First-principles data

Formula  Symmetry  System  Functional  net magnetization [Bohr magnetons per atom]  observed
MnNiZn6  I4/mmm  at 12 GPa  LDA  0.0  -
Ga3IrNi12  P4/mmm  -  r2SCAN  0.3  -
EuSe4Ta  C2/c  -  PBEsol  1.1  -
Fe2Si2U  I4/mmm  (001) biaxial strain, ε = +2.25%  LDA  0.0  -
D88 Ge3Mn5  -  (0001) biaxial strain, ε = +1.2%  PBEsol  1.6  unstrained Ge3Mn5 (D8_8, P63/mcm): saturation moment per atom 1.56 μB (0 K)
Mn7Ru  I4/mmm  -  r2SCAN  0.3  -
AgCo3Cu3  I4mm  -  v2-sregTM  0.7  -
S7SeSn3V  P3m1  -  optB88-vdW  0.1  -